Calculated properties

r2SCAN+rVV10 predicts that a short-circuited Co(0001)/wurtzite Al₀.₇₅Y₀.₂₅N(0001)/Co(0001) capacitor (8 cation planes thick, ordered alloy with zigzag chains of the rarer cation, hcp Co strained to fit the film, abrupt single-domain model, planes counted from the interface that the polarization points away from) (remark: not checked against measurements) has a mean cation Bader charge q_Bader in cation plane 1 of 2.27 e, a mean cation Bader charge q_Bader in cation plane 2 of 2.28 e, a mean cation Bader charge q_Bader in cation plane 3 of 2.28 e, a mean cation Bader charge q_Bader in cation plane 4 of 2.28 e, a mean cation Bader charge q_Bader in cation plane 5 of 2.28 e and a mean cation Bader charge q_Bader in cation plane 6 of 2.28 e. HSE06 gives F_i in a-In-Ga-Zn-O (In:Ga:Zn = 10:1:1) (mean over 3 sites with 3 In around the defect's anion) (remark: a learned potential made the glass; not checked against measurements; a lower hop is often missed; one hop doesn't show how mobile it is; the sites that gave a value needn't be typical) a lowest single-hop migration barrier of F, charge -1 of 1.42 eV. rev-vdW-DF2 gives SiHI2 adsorbed on Si-terminated IrSi(011) (axes b < a < c) precovered with 4.4 PF3 per nm² (1.57 nm² cell) (remark: this method missed its lab check on clean surfaces; an adsorbed state may be short-lived) a ΔE_form with HI, SiH₄ and H₂ gases as the energy reference of -1.36 eV and an adsorption energy difference from the bare surface (positive if weaker) of 2.10 eV. TASK on r2SCAN geometries gives GaAs (F-43m) with Sn on 6.25% of the As sites (1.4×10²¹ cm⁻³) (periodic array of neutral dopants, at the undoped r2SCAN lattice, no spin-orbit coupling) (remark: not checked against measurements) a retained spectral weight (unfolded band, Fermi surface) of 59 %, a Sn character of the band at the Fermi surface of 19 % and a Fermi-surface band character from the original atom on the dopant site, before substitution of 4.5 %.